Computed values

BAlP₂ (space group P-4m2, #115); DFT (LDA); bulk modulus B0 118 GPa
Mo₆C₅ (space group C2/m, #12); PET-OMat-S (machine-learned potential); bulk modulus B0 163 GPa
Ga2AsSb (space group P3m1); DFT-PBEsol; bulk modulus B0 58 GPa
wurtzite ZnTe (space group P63mc); MACE-MPA-0 (machine-learned potential); bulk modulus B0 47 GPa; vs observed: ZnTe (cubic ZnS type, F-43m): bulk modulus = 51 GPa (mean cation polyhedral modulus, equals crystal's by symmetry)